Simulation summary

DFT-HSE06 predicts that the Si_Al–La_Al pair in sapphire (aluminum oxide) (0 charge state, S = 1/2, symmetry close to C1) (remark: this charge is never the stable one) has a total net spin on aluminum atoms of 0.03 electrons, a total net spin on lanthanum atoms of 0.03 electrons, a total net spin on oxygen atoms of 0.43 electrons and a total net spin on silicon atoms of 0.50 electrons.